First-principles data

r²SCAN+rVV10 predicts that L12 CoPt3 has an incompressibility of 255 GPa.
optB86b-vdW gives cyanospinel K2Cd(CN)4 an incompressibility of 17 GPa.
rev-vdW-DF2 predicts that Zr3Al (space group #221) has an incompressibility of 104 GPa.
DFT-r2SCAN predicts that Ta4AlC3 MAX phase has an incompressibility of 253 GPa. In the lab, Ta4AlC3 (P63/mmc) shows a bulk modulus of 260 GPa.